Simulation summary

r2SCAN run on NaNi2O4 (I41/amd) (remark: the magnetic order is undecided) finished: largest atomic moment = 0.49 μB, magnetisation = 0.16 T, size of the spin polarisation at Fermi level = 100 %, lead of parallel spins over the best other order = 2 meV per magnetic atom
r2SCAN run on AlMnNi2 (Fm-3m, #225) finished: largest atomic moment = 3.63 μB, magnetisation = 1.16 T, size of the spin polarisation at Fermi level = 56 %, lead of parallel spins over the best other order = 48 meV per magnetic atom